| Crystal | Space group | Theory | Remark | Result |
|---|---|---|---|---|
| BiInTe2 | R-3m | HSE06 | without scattering by electrons | aa component of the lattice thermal conductivity tensor at 300 K (phonon Boltzmann equation, DFT-HSE06) 1.05 W/m-K; κ_ph,b (300 K, HSE06 BTE) 1.05 W/m-K; lattice part of the thermal conductivity parallel to c at 300 K (Boltzmann transport theory, HSE06 hybrid DFT) 0.75 W/m-K; mean phonon thermal conductivity κ_ph at 300 K for isotopically pure material (Boltzmann transport, HSE06) 0.95 W/m-K; lattice thermal conductivity along the most conductive direction at 300 K from the Boltzmann transport equation with HSE06 1.05 W/m-K |
| Ga1 Mg2 N4 Sb1 | Pmn21 | HSE06 | - | aa component of the lattice thermal conductivity tensor at 300 K (phonon Boltzmann equation, DFT-HSE06) 76.86 W/m-K; κ_ph,b (300 K, HSE06 BTE) 50.40 W/m-K; lattice part of the thermal conductivity parallel to c at 300 K (Boltzmann transport theory, HSE06 hybrid DFT) 62.93 W/m-K; cutoff MFP giving half of the total lattice thermal conductivity at 300 K by the BTE with the HSE06 hybrid functional 335.7 nm; mean phonon thermal conductivity κ_ph at 300 K for isotopically pure material (Boltzmann transport, HSE06) 66.41 W/m-K; τ_4ph⁻¹/τ_tot⁻¹ for heat-carrying phonons at T = 300 K (HSE06, Boltzmann equation) 2.5 % |
| F6 Mg1 Ni2 | P-31m | HSE06 | without scattering by spins | aa component of the lattice thermal conductivity tensor at 300 K (phonon Boltzmann equation, DFT-HSE06) 10.15 W/m-K; κ_ph,b (300 K, HSE06 BTE) 10.15 W/m-K; lattice part of the thermal conductivity parallel to c at 300 K (Boltzmann transport theory, HSE06 hybrid DFT) 7.92 W/m-K; mean phonon thermal conductivity κ_ph at 300 K for isotopically pure material (Boltzmann transport, HSE06) 9.54 W/m-K; lattice thermal conductivity along the most conductive direction at 300 K from the Boltzmann transport equation with HSE06 10.15 W/m-K |
| Hf1 N2 Zn1 | P3m1 | HSE06 | - | aa component of the lattice thermal conductivity tensor at 300 K (phonon Boltzmann equation, DFT-HSE06) 10.59 W/m-K; κ_ph,b (300 K, HSE06 BTE) 10.59 W/m-K; lattice part of the thermal conductivity parallel to c at 300 K (Boltzmann transport theory, HSE06 hybrid DFT) 9.08 W/m-K; cutoff MFP giving half of the total lattice thermal conductivity at 300 K by the BTE with the HSE06 hybrid functional 40.3 nm; mean phonon thermal conductivity κ_ph at 300 K for isotopically pure material (Boltzmann transport, HSE06) 10.23 W/m-K; τ_4ph⁻¹/τ_tot⁻¹ for heat-carrying phonons at T = 300 K (HSE06, Boltzmann equation) 8.3 % |
| BaGa(BO3)F2 | P63/m | HSE06 | - | aa component of the lattice thermal conductivity tensor at 300 K (phonon Boltzmann equation, DFT-HSE06) 1.62 W/m-K; κ_ph,b (300 K, HSE06 BTE) 1.62 W/m-K; lattice part of the thermal conductivity parallel to c at 300 K (Boltzmann transport theory, HSE06 hybrid DFT) 1.47 W/m-K; cutoff MFP giving half of the total lattice thermal conductivity at 300 K by the BTE with the HSE06 hybrid functional 9.5 nm; mean phonon thermal conductivity κ_ph at 300 K for isotopically pure material (Boltzmann transport, HSE06) 1.59 W/m-K; τ_4ph⁻¹/τ_tot⁻¹ for heat-carrying phonons at T = 300 K (HSE06, Boltzmann equation) 16.9 % |
| La2 O5 Zr1 | Pnma | HSE06 | - | aa component of the lattice thermal conductivity tensor at 300 K (phonon Boltzmann equation, DFT-HSE06) 3.09 W/m-K; κ_ph,b (300 K, HSE06 BTE) 4.08 W/m-K; lattice part of the thermal conductivity parallel to c at 300 K (Boltzmann transport theory, HSE06 hybrid DFT) 3.22 W/m-K; cutoff MFP giving half of the total lattice thermal conductivity at 300 K by the BTE with the HSE06 hybrid functional 18.4 nm; mean phonon thermal conductivity κ_ph at 300 K for isotopically pure material (Boltzmann transport, HSE06) 3.48 W/m-K; 4ph share of heat-carrying phonon scattering at T = 300 K in HSE06 5.2 % |
| Cu3 O8 Ta2 | P-1 | HSE06 | without scattering by spins | aa component of the lattice thermal conductivity tensor at 300 K (phonon Boltzmann equation, DFT-HSE06) 8.35 W/m-K; κ_ph,b (300 K, HSE06 BTE) 8.05 W/m-K; lattice part of the thermal conductivity parallel to c at 300 K (Boltzmann transport theory, HSE06 hybrid DFT) 5.03 W/m-K; mean phonon thermal conductivity κ_ph at 300 K for isotopically pure material (Boltzmann transport, HSE06) 6.92 W/m-K; lattice thermal conductivity along the most conductive direction at 300 K from the Boltzmann transport equation with HSE06 9.08 W/m-K |
| Hg2 Te3 Zn1 | Cc | HSE06 | - | aa component of the lattice thermal conductivity tensor at 300 K (phonon Boltzmann equation, DFT-HSE06) 1.34 W/m-K; κ_ph,b (300 K, HSE06 BTE) 1.02 W/m-K; lattice part of the thermal conductivity parallel to c at 300 K (Boltzmann transport theory, HSE06 hybrid DFT) 1.18 W/m-K; cutoff MFP giving half of the total lattice thermal conductivity at 300 K by the BTE with the HSE06 hybrid functional 123.3 nm; mean phonon thermal conductivity κ_ph at 300 K for isotopically pure material (Boltzmann transport, HSE06) 1.18 W/m-K; 4ph share of heat-carrying phonon scattering at T = 300 K in HSE06 27.6 % |
| Zn3In2Te6 | R3 | HSE06 | - | aa component of the lattice thermal conductivity tensor at 300 K (phonon Boltzmann equation, DFT-HSE06) 2.90 W/m-K; κ_ph,b (300 K, HSE06 BTE) 2.90 W/m-K; lattice part of the thermal conductivity parallel to c at 300 K (Boltzmann transport theory, HSE06 hybrid DFT) 3.15 W/m-K; cutoff MFP giving half of the total lattice thermal conductivity at 300 K by the BTE with the HSE06 hybrid functional 96.8 nm; mean phonon thermal conductivity κ_ph at 300 K for isotopically pure material (Boltzmann transport, HSE06) 3.01 W/m-K; τ_4ph⁻¹/τ_tot⁻¹ for heat-carrying phonons at T = 300 K (HSE06, Boltzmann equation) 9.0 % |
| Ca3BN3 | P4/mmm | HSE06 | - | aa component of the lattice thermal conductivity tensor at 300 K (phonon Boltzmann equation, DFT-HSE06) 11.88 W/m-K; κ_ph,b (300 K, HSE06 BTE) 11.88 W/m-K; lattice part of the thermal conductivity parallel to c at 300 K (Boltzmann transport theory, HSE06 hybrid DFT) 4.16 W/m-K; cutoff MFP giving half of the total lattice thermal conductivity at 300 K by the BTE with the HSE06 hybrid functional 16.4 nm; mean phonon thermal conductivity κ_ph at 300 K for isotopically pure material (Boltzmann transport, HSE06) 9.50 W/m-K; τ_4ph⁻¹/τ_tot⁻¹ for heat-carrying phonons at T = 300 K (HSE06, Boltzmann equation) 17.9 % |
| In1 Mg2 O6 Sb1 | R3 | HSE06 | - | aa component of the lattice thermal conductivity tensor at 300 K (phonon Boltzmann equation, DFT-HSE06) 10.34 W/m-K; κ_ph,b (300 K, HSE06 BTE) 10.34 W/m-K; lattice part of the thermal conductivity parallel to c at 300 K (Boltzmann transport theory, HSE06 hybrid DFT) 11.32 W/m-K; cutoff MFP giving half of the total lattice thermal conductivity at 300 K by the BTE with the HSE06 hybrid functional 73.8 nm; mean phonon thermal conductivity κ_ph at 300 K for isotopically pure material (Boltzmann transport, HSE06) 10.72 W/m-K; τ_4ph⁻¹/τ_tot⁻¹ for heat-carrying phonons at T = 300 K (HSE06, Boltzmann equation) 3.3 % |
| Mo1 O6 Rb1 Sb1 | Ima2 | HSE06 | - | aa component of the lattice thermal conductivity tensor at 300 K (phonon Boltzmann equation, DFT-HSE06) 2.94 W/m-K; κ_ph,b (300 K, HSE06 BTE) 2.43 W/m-K; lattice part of the thermal conductivity parallel to c at 300 K (Boltzmann transport theory, HSE06 hybrid DFT) 1.65 W/m-K; cutoff MFP giving half of the total lattice thermal conductivity at 300 K by the BTE with the HSE06 hybrid functional 8.3 nm; mean phonon thermal conductivity κ_ph at 300 K for isotopically pure material (Boltzmann transport, HSE06) 2.35 W/m-K; τ_4ph⁻¹/τ_tot⁻¹ for heat-carrying phonons at T = 300 K (HSE06, Boltzmann equation) 9.5 % |
| Mg4ZnSe5 | R3m | HSE06 | - | aa component of the lattice thermal conductivity tensor at 300 K (phonon Boltzmann equation, DFT-HSE06) 15.14 W/m-K; κ_ph,b (300 K, HSE06 BTE) 15.14 W/m-K; lattice part of the thermal conductivity parallel to c at 300 K (Boltzmann transport theory, HSE06 hybrid DFT) 10.84 W/m-K; cutoff MFP giving half of the total lattice thermal conductivity at 300 K by the BTE with the HSE06 hybrid functional 74.6 nm; mean phonon thermal conductivity κ_ph at 300 K for isotopically pure material (Boltzmann transport, HSE06) 14.62 W/m-K; τ_4ph⁻¹/τ_tot⁻¹ for heat-carrying phonons at T = 300 K (HSE06, Boltzmann equation) 14.6 % |
| Cu1 O8 V2 Zn2 | P-1 | HSE06 | without scattering by spins | aa component of the lattice thermal conductivity tensor at 300 K (phonon Boltzmann equation, DFT-HSE06) 6.78 W/m-K; κ_ph,b (300 K, HSE06 BTE) 5.82 W/m-K; lattice part of the thermal conductivity parallel to c at 300 K (Boltzmann transport theory, HSE06 hybrid DFT) 4.03 W/m-K; mean phonon thermal conductivity κ_ph at 300 K for isotopically pure material (Boltzmann transport, HSE06) 5.57 W/m-K; lattice thermal conductivity along the most conductive direction at 300 K from the Boltzmann transport equation with HSE06 7.17 W/m-K |
| haydeeite (Cu3Mg(OH)6Cl2) | - | HSE06+D3 | without scattering by spins | aa component of the lattice thermal conductivity tensor at 300 K (phonon Boltzmann equation, DFT-HSE06) 6.01 W/m-K; κ_ph,b (300 K, HSE06 BTE) 6.01 W/m-K; lattice part of the thermal conductivity parallel to c at 300 K (Boltzmann transport theory, HSE06 hybrid DFT) 2.25 W/m-K; lattice thermal conductivity along the most conductive direction at 300 K from the Boltzmann transport equation with HSE06 6.01 W/m-K; mean phonon thermal conductivity κ_ph at 300 K for isotopically pure material (Boltzmann transport, HSE06) 4.86 W/m-K |
| Ca2FeAlPO3 | P4/nmm | HSE06 | without scattering by spins | aa component of the lattice thermal conductivity tensor at 300 K (phonon Boltzmann equation, DFT-HSE06) 8.24 W/m-K; κ_ph,b (300 K, HSE06 BTE) 8.24 W/m-K; lattice part of the thermal conductivity parallel to c at 300 K (Boltzmann transport theory, HSE06 hybrid DFT) 4.00 W/m-K; mean phonon thermal conductivity κ_ph at 300 K for isotopically pure material (Boltzmann transport, HSE06) 6.86 W/m-K; lattice thermal conductivity along the most conductive direction at 300 K from the Boltzmann transport equation with HSE06 8.24 W/m-K |